First-principles data

Zr3CoIr2Al3 in P-62m, #189 was studied in DFT-r2SCAN (remark: metallic, and in good metals electrons carry most of the heat), where its bulk over shear modulus equals 2.64, its longitudinal sound speed equals 5.34 km/s, its transverse sound speed equals 2.68 km/s, its mean sound speed equals 3.00 km/s, its Debye temperature equals 350 K and its minimum lattice thermal conductivity equals 0.91 W/(m K). GaTi8N4 in I4/m, #87 was studied in DFT-r2SCAN, where its absorption of a small sphere in water (400 to 700 nm) equals 15 μm²/μm³ and its absorption of a small sphere in water (700 to 1350 nm) equals 5.5 μm²/μm³.